formula & case & theory & remark & Burstein–Moss shift of the undoped host at the same electron concentration in the rigid-band approximation [eV] & optical mass m_opt of the unperturbed host bands filled to the same electron concentration [mₑ] & ħω_p (unscreened, undoped host in the RBA, equal electron density) [eV] \\
\hline
In2O3 (Ia-3) with W on 3.12% of the In sites (9.5×10²⁰ cm⁻³) & periodic array of neutral dopants, site beside 6 O, at the undoped r2SCAN lattice, site symmetry 2, no spin-orbit coupling & HSE06 on r2SCAN geometries & this method missed its lab check; another form is close in energy, and other methods may prefer it & 1.213 & 0.375 & 1.87 \\